D019 MoCo3 (space group P63/mmc), Re substituting for Mo, 16.7% Re
functional: DFT (LDA)
density of electronic states g(E) within roughly 0.4 eV on either side of the Fermi level: 0.992 states/eV per atom
total spin magnetic moment of the cell: 0.002 μB
largest local magnetic moment (spin contribution): 0.000 μB